[r2SCAN meta-GGA] Ti₆Fe₇ (R3̄m, no. 166) (remark: doubtful): density of states N(E) averaged over approximately EF ± 0.4 eV = 0.746 states/eV per atom, spin polarization near EF = -7.02 %, largest single-site spin moment (m_max) = 2.198 Bohr magnetons
[r2SCAN meta-GGA] Sn₃S₂Te (Immm, no. 71), cell parameters taken from Pb₃S₂Te: mean nearest-neighbour (NN) spacing = 2.995 angstrom, ⟨dNN⟩ (Sn site, 6-fold coordination) = 3.090 angstrom
[PBEsol+SOC] NpNi2Ge2 (P4/mmm) (remark: doubtful: the result may owe much to the strain of another method's geometry): density of states N(E) averaged over approximately EF ± 0.4 eV = 1.572 states/eV per atom
[SevenNet-l3i5 (machine-learned potential)] Ba₃ZnP₂O (P4/mmm, no. 123): bulk modulus = 38 GPa
[WC] Sc₂FeCo₃ (R3̄m, no. 166), -0.8% equibiaxial strain in (0001): density of states N(E) averaged over approximately EF ± 0.2 eV = 1.143 states/eV per atom, spin polarization near EF = -16.22 %, largest single-site spin moment (m_max) = 1.718 Bohr magnetons
[DFT (PBEsol)] MoIrAu (P2₁/m, no. 11) (remark: without LO-TO splitting): highest Γ-point phonon frequency = 214 cm⁻¹
[r2SCAN meta-GGA] RuCo₂CuAl₄ (I4/mmm, no. 139), +1.5% biaxial (001) strain at constant perpendicular cell length: calculated band gap Eg = 0.00 eV
[PET-OMAD-S (machine-learned potential)] SrNa₂S₂ (P3̄m1, no. 164): second-order elastic constant C44 = 25.52 GPa, VRH Poisson's ratio = 0.255, longitudinal wave velocity of the polycrystalline aggregate = 4.975 km s⁻¹, polycrystalline shear wave velocity = 2.852 km s⁻¹, Debye temperature from elastic wave velocities = 326.2 K
[PET-MAD-S 1.6+D3(BJ) (machine-learned potential)] KBaTeF (P4/nmm): formation energy from the elements = -2.53 eV per atom
[DFT (PBEsol)] cubic SrTiO3 (Pm-3m): formation energy from the elements = -3.28 eV per atom [observed: formation enthalpy = -400.9 kcal/mol, or -3.477 eV/atom (298 K)]
[PET-MAD-S 1.6 (machine-learned potential)] Pd2AlPb (P21/c): volume per atom = 18.4 A^3/atom
[DFT (PBEsol)] Co₂Pt₂Rh₃ (R3m, no. 160): density of states N(E) averaged over approximately EF ± 0.2 eV = 1.421 states/eV per atom, spin polarization near EF = -7.70 %, largest single-site spin moment (m_max) = 1.824 Bohr magnetons
[optB88-vdW] NbSnPtS6 (R3): density of states N(E) averaged over approximately EF ± 0.2 eV = 0.406 states/eV per atom
[GFN1-xTB (tight binding)] MoW₃S₈ (Imm2, no. 44): average electron effective mass = 0.77 m0
[r2SCAN meta-GGA] Cd₃BeS₂Te₂ (Pm, no. 6), +1.5% biaxial (001) strain at constant perpendicular cell length: average electron effective mass = 0.16 m0
[r2SCAN meta-GGA] Y₃Si₇ (Cmmm, no. 65), cell parameters taken from Y₃Ge₇: mean nearest-neighbour (NN) spacing = 2.814 angstrom, average distance from the Si site to its first coordination shell = 2.927 angstrom
[DFT (PBEsol)] MgP2 (Cmce): formation energy from the elements = -0.40 eV per atom
[HSE12s] PdAl₂ (Fm3̄m, no. 225), -1.5% biaxial (110) strain at constant perpendicular cell length: calculated band gap Eg = 0.00 eV
[GLLB-SC] PtHgF₆ (R3̄, no. 148): calculated direct band gap = 3.262 eV
[DFT (PBEsol)] MgZn₂O₃ (P3̄m1, no. 164), +1.6% equibiaxial strain in (0001): elastic strain energy = 4.909 meV atom⁻¹, average in-plane stress (σxx + σyy)/2 (tensile > 0) = 5.207 GPa
[PBEsol+U] VSnO₄ (I4₁md, no. 109), all spins aligned parallel: largest single-site spin moment (m_max) = 0.996 Bohr magnetons
[r2SCAN+rVV10] Ti2Ni7 (Fmmm): density of states N(E) averaged over approximately EF ± 0.2 eV = 0.947 states/eV per atom
[SevenNet-l3i5 (machine-learned potential)] MnNi₆Sn (P4/mmm, no. 123): second-order elastic constant C44 = 90.35 GPa, VRH Poisson's ratio = 0.334, longitudinal wave velocity of the polycrystalline aggregate = 5.297 km s⁻¹, polycrystalline shear wave velocity = 2.644 km s⁻¹, Debye temperature from elastic wave velocities = 385.9 K
[DFT (PBEsol)] HfTiO4 (P-421m), +1% biaxial strain in the (001) plane: out-of-plane strain normal to (001) = -0.594 %
[DFT (PBEsol)] Hf₂RhHg₃ (P4mm, no. 99): volume per atom = 19.5 A^3/atom
[DFT (PBEsol)] Pd₂Cu₂Ag₃ (Cm, no. 8): volume per atom = 14.6 A^3/atom
[PET-OMat-S (machine-learned potential)] Ag₂Cu₃ (R3̄m, no. 166) (remark: without LO-TO splitting): highest Γ-point phonon frequency = 234 cm⁻¹
[PET-OMat-S (machine-learned potential)] Ta₂NbB₆ (R3̄m, no. 166): second-order elastic constant C44 = 223.4 GPa, VRH Poisson's ratio = 0.211, longitudinal wave velocity of the polycrystalline aggregate = 7.359 km s⁻¹, polycrystalline shear wave velocity = 4.456 km s⁻¹, Debye temperature from elastic wave velocities = 698.3 K
[HISS] K₃MnCl₅ (I4/mcm, no. 140), ferromagnetically ordered: largest single-site spin moment (m_max) = 4.481 Bohr magnetons
[vdW-DF3-opt1] trigonal BaSi2 (P-3m1), -1.6% uniaxial strain along [11-20]: density of states N(E) averaged over approximately EF ± 0.2 eV = 0.321 states/eV per atom, average vF = 5.645 10⁵ m/s
[SevenNet-l3i5 (machine-learned potential)] HfSiO₄ (P4̄m2, no. 115): formation energy from the elements = -2.63 eV per atom [observed: HfSiO4 (hafnon (zircon structure), I41/amd): formation enthalpy = -2050.6 kJ/mol (298 K, drop solution calorimetry)]
[r2SCAN meta-GGA] NaHSe (P2₁/m, no. 11), +1.5% shear deformation between [001] and [010]: elastic strain energy = 0.084 meV atom⁻¹, τ_shear = 0.100 GPa